With ωB97M-V//r2SCAN+rVV10, we obtain for an inhibitor layer of butanethiol (bound by BuSH + OH* → C4H9S* + H2O) on hydroxylated monoclinic HfO2(-111), with 2.3 terminal OH and 2.3 bridging OH per nm² (1.31 nm² cell) (remark: r2SCAN+rVV10 missed its lab check on layers' densities and losses; the full layer is unfavourable at 200 °C and 100 Pa) a saturation coverage θ$_{sat}$ (filled until no sites remain or further molecules gain over 0.7 eV less than the first) of 3.8 molecules per nm².